the aqueous cleavage of the Si-O bond of Si(OSiH3)(OH)F-OSiH3 (a cluster model of SiO2) by F⁻, 3 further explicit waters, etchant at 1 mol/L, associative path; ωB97M-V/SMD//B3LYP-D4 (remark: this method missed its lab check); effective activation Gibbs energy at 25 °C (maximum rise above the lowest preceding minimum, reactants included): 69.5 kJ/mol; per-bond log10 TST rate (rate in s⁻¹) for 1 M etchant at T = 25 °C: 0.6; decimal logarithm of the second-order Eyring rate coefficient per bond in dm³ mol⁻¹ s⁻¹ at 25 °C and infinite dilution: 0.6